DFT results

Task: estimate the DFT (PBEsol) result for Li4Cl3Br (space group #12) ((010) biaxial strain, ε∥ = +2.4%, ε⊥ = 0).
Answer: mean electron effective mass 0.44 electron masses

Task: estimate the PBE+D3(BJ) result for TaWS2Se2 (space group #156) (-3% biaxial strain parallel to (0001)).
Answer: density of states within about 0.2 eV of the Fermi level 0.456 states/eV per atom, energy relative to the unstrained cell 29.33 meV/atom and mean in-plane stress, positive in tension -8.310 GPa